The (10-10) surface of wurtzite AlAs [P63mc] (10.5 Å film) was studied in SevenNet-l3i5 (machine-learned potential), where its surface energy equals 0.60 J m⁻². Within DFT (r2SCAN), the rhombohedral In<sub>2</sub>S<sub>3</sub> (11-20) surface [#148] (9.7 Å thick) is found to have an ionization energy of 6.83 eV. Within DFT-PBEsol, a neutral Cd vacancy defect (Vac<sub>Cd</sub>) in hexagonal CdSe (supercell of 36 atoms, under cadmium-rich conditions) is found to have a formation energy E<sub>f</sub> of 3.30 eV. tetragonal Nb<sub>2</sub>Cr<sub>2</sub>CN [#99] was studied in DFT-PBEsol, where its near-Fermi-level density of states (DOS, window half-width ≈ 0.2 eV) equals 0.428 states/eV per atom, its shear modulus (VRH average) equals 170.1 GPa, its polycrystalline Young's modulus (Hill) equals 428.8 GPa, its elastic tensor component C<sub>11</sub> equals 540.5 GPa, its elastic tensor component C<sub>12</sub> equals 228.5 GPa and its elastic tensor component C<sub>13</sub> equals 157.7 GPa. Within DFT-PBE, Tl-site Sn (Sn<sub>Tl</sub>) (next to 1 As and 3 P) in rhombohedral TlAlPAs [#160] (on 1 of 8 sublattice sites) is found to have a unit-cell edge length a of 4.179 Å, a c-axis lattice parameter of 41.30 Å, a ⟨d⟩ from the doped site to its 4 NNs of 2.602 Å and a volume change per atom of 0.511 %. the monoclinic NiAl<sub>3</sub> (010) surface [#11] (8.6 Å thick) was studied in PW91, where its theoretical band gap E<sub>g</sub> equals 0.00 eV. When bulk NiAl3 (Pnma) is measured, the band gap is 0 eV (metallic, no gap). Within PBE+D3(BJ), a sheet of BiSbSeTe2 [R3m] (1 layer) is found to have an E<sub>form</sub> of -0.13 eV per atom. Within optB88-vdW, monoclinic WMoTe<sub>4</sub> [#11] is found to have a near-Fermi-level density of states (DOS, window half-width ≈ 0.4 eV) of 0.317 states/eV per atom. Within PET-OMat-S+D3(BJ) (machine-learned potential), cubic Al<sub>4</sub>Sb<sub>3</sub>P [#215] is found to have an E<sub>form</sub> of -0.15 eV per atom. monoclinic Fe<sub>3</sub>Co<sub>2</sub>Ni<sub>7</sub> [#10] was studied in MEAM (force field), where its elastic Debye temperature θ<sub>D</sub> equals 486.1 K. the rock-salt YBi (110) surface [#225] (8.8 Å thick) was studied in vdW-DF-cx, where its surface energy equals 1.18 J m⁻². AlIn5N6 [P31m] was studied in DFT (r2SCAN), where its average volume per atom equals 14.6 A^3/atom. the tetragonal LiSbTe<sub>2</sub> (100) surface [#113] (11.0 Å thick) was studied in hybrid DFT (HSE06) (remark: doubtful: the cell's symmetry or starting geometry may have kept it from a lower structure), where its theoretical band gap E<sub>g</sub> equals 0.46 eV. Within optB88-vdW, trigonal Ge<sub>3</sub>C [#156] (remark: doubtful: it includes the strain energy of another functional's geometry) is found to have an E<sub>form</sub> of 0.58 eV per atom. Within DFT-PBE, Br-site S (S<sub>Br</sub>) in rock-salt NaBr [#225] (on 1 of 16 sublattice sites) is found to have a total spin magnetic moment of the cell of 1 μB and a maximum site-projected spin moment of 0.656 μB. Sn3Ge3SeS2Te3 [Cm] was studied in DFT (LDA), where its average volume per atom equals 25.3 A^3/atom. A neutral La antisite on the Co site (La<sub>Co</sub>) in tetragonal LaCo<sub>2</sub>B<sub>2</sub> [#139] (simulation box of 25 atoms) was studied in SCAN, where its near-Fermi-level density of states (DOS, window half-width ≈ 0.4 eV) equals 0.531 states/eV per atom. Within DFT-PBEsol, the trigonal SnSi<sub>3</sub>C<sub>4</sub> (11-20) surface [#156] (6.4 Å thick) is found to have a surface energy of 2.20 J m⁻². tetragonal TiRhCoAl [#99] was studied in MACE-MPA-0 (machine-learned potential), where its shear modulus (VRH average) equals 76.79 GPa, its polycrystalline Young's modulus (Hill) equals 203.0 GPa, its elastic tensor component C<sub>11</sub> equals 256.6 GPa, its elastic tensor component C<sub>12</sub> equals 170.7 GPa, its elastic tensor component C<sub>13</sub> equals 143.2 GPa and its elastic tensor component C<sub>33</sub> equals 281.1 GPa. Within MACE-MPA-0 (machine-learned potential), monoclinic Li<sub>12</sub>Cl<sub>9</sub>I<sub>2</sub>Br [#12] is found to have an average volume per atom of 19.3 A^3/atom. A neutral Mo antisite on the W site (Mo<sub>W</sub>) (site 1 of 2) in trigonal WMoSe<sub>2</sub>Te<sub>2</sub> [#156] (simulation box of 36 atoms) was studied in r²SCAN+rVV10, where its average outward relaxation of the first-neighbor shell around the defect equals 0.000 Å and its largest host-atom relaxation distance equals 0.008 Å. Within DFT (LDA), a (100) film of Ga2O3 (about 12 Å thick, with Al for the outermost Ga) is found to have an E<sub>vac</sub> − E<sub>CBM</sub> of 4.27 eV. the rhombohedral In<sub>2</sub>Al<sub>5</sub> (11-20) surface [#166] (6.2 Å thick) was studied in DFT-PBE, where its average nearest-neighbor distance equals 2.818 Å, its slab thickness d between the centres of the outermost atoms equals 5.303 Å and its shortest nearest-neighbor distance equals 2.701 Å. Within DFT-PBE, monoclinic Sn<sub>2</sub>GeSiO<sub>8</sub> [#5] is found to have an average volume per atom of 17.6 A^3/atom.